Task: estimate the r²SCAN result for a cadmium-on-copper substitution in trigonal CaCuAs (calcium copper arsenide) [P31m] (sublattice concentration 1/9).
Answer: lattice constant a 6.861 Å, lattice constant c 4.287 Å, mean distance from the doped site to its 12 nearest neighbours 3.076 Å and change in volume per atom 3.151 %